DFT results

We ran LDA on In2PSb (C2/m) and found that its density of states within about 0.4 eV of the Fermi level is 0.451 states/eV per atom.
When monoclinic ordered V5In0.5Ga0.5 (C2/m) ((100) biaxial strain, ε∥ = +2%, ε⊥ = 0) is calculated with r²SCAN, the density of states within about 0.4 eV of the Fermi level is 0.969 states/eV per atom, the energy relative to the unstrained cell is 13.90 meV/atom and the mean in-plane stress, positive in tension is 7.496 GPa.
When Mo3Si4C7 (R3m) is calculated with optB88-vdW, the density of states within about 0.4 eV of the Fermi level is 0.373 states/eV per atom.
When orthorhombic Al6Ga2GdLa (Amm2) is calculated with HISS, the density of states within about 0.4 eV of the Fermi level is 0.392 states/eV per atom, the spin polarisation near the Fermi level is 0.47 %, the largest spin moment on one atom is 7.206 μB and the energy of mixing from LaGaAl3 and GdGaAl3 in the I4mm structure is 2.538 meV/atom.